Calculated properties

Crystal & Space group & Case & Functional & H − H(Cmcm) [meV per atom] \\
\hline
rubidium hydrogen sulfide (RbHS) & Cmcm, No. 63 & at 3 GPa, started as Ama2 & RPA@r2SCAN & 0.020 \\